r2SCAN predicts that Nb₄VRu₅ [#123] has a V/N of 15.3 Å³/atom.
r2SCAN+rVV10 predicts that BiIrF₈ [#11] has a C46 of 0.3 GPa.
r2SCAN+rVV10 predicts that Rb₂SiTe₃ [#2] has an energy above the convex hull of 8 meV/atom, a cohesive energy of 3.12 eV atom⁻¹, a crystallographic density D_x of 4.02 g/cm3 and an E_form (SOC) of -0.788 eV atom⁻¹.
r2SCAN predicts that Ti₂PdPtAl₂ [#187] has a DOS at E_F of 0.46 per eV per atom.
r2SCAN gives Ti₂Pt₂Cu₂ZnAl [#115] a number of electrons in occupied 3d states per Ti atom of 3.0, an occupied Ti 3d band center relative to the Fermi level of -2.32 eV, a number of electrons in occupied 5d states per Pt atom of 9.0, an occupied Pt 5d band center relative to the Fermi level of -4.24 eV, a number of electrons in occupied 3d states per Cu atom of 9.7 and an occupied Cu 3d band center relative to the Fermi level of -3.27 eV.
r2SCAN+U gives Cu₂NiV₃(PO₄)₆ [#1] a Pugh's ratio B/G of 2.90, a longitudinal acoustic velocity of 7.38 km/s, a transverse wave speed c_T of 3.59 km/s, a Debye sound velocity v_D of 4.03 km/s, a Debye characteristic temperature of 527 K and an amorphous limit of the lattice thermal conductivity of 1.6 W/mK.
r2SCAN gives RhSe₂ [#62] a Rh 4d projected DOS at the Fermi level (states/eV per Rh atom) of 0.15 and a Se 4p projected DOS at the Fermi level (states/eV per Se atom) of 0.14.
r2SCAN gives Sr₃CaRu₂O₉ [#14] a shear modulus G of 66.8 GPa, a Young's modulus of elasticity of 173 GPa, a Poisson's ratio σ of 0.29, a crystallographic density D_x of 5.48 g/cm3, a K of 138 GPa and an A^U of 0.20.
r2SCAN gives Nb2Ru3Pt3 [Pmmm] an average interband contribution to Im(ε) in the 800–2500 nm range of 38.
r2SCAN predicts that TaNiAu [#12] has a d_NN(Ta–Ni) of 2.53 Å and a d_NN(Ni–Au) of 2.71 Å.
r2SCAN+rVV10 gives C24H27N3O8SZn [P1] an electron density-of-states effective mass of 7.5 m₀, a N_c at 300 K of 5.1e+20 cm⁻³, a spacing of the two lowest CBs of 1.38 eV, a hole effective mass m_h* of 14 m₀, a valence-band density-of-states effective mass of 9.8 m₀ and a valence band effective density of states N_v at 300 K of 7.7e+20 cm⁻³.
r2SCAN gives La₂Mg₅Ag₅ [#47] a C11 of 93.0 GPa, a C12 of 42.9 GPa, a C13 of 53.2 GPa, a C22 of 86.0 GPa, a C23 of 36.3 GPa and a C33 of 87.2 GPa.